crystal & space group & case & method & remark & association energy (Ca$_\text{Hf}^{0}$ + La$_\text{Hf}^{0}$ ⇌ (Ca$_\text{Hf}$–La$_\text{Hf}$)$^{0}$, energy cost of separating the pair) [eV] \\
\hline
monoclinic HfO2 & P21/c & Ca on Hf's site next to La on Hf's site & HSE & the host may rearrange around Ca_Hf–La_Hf(0); the host may rearrange around Ca_Hf(0) & 0.89 \\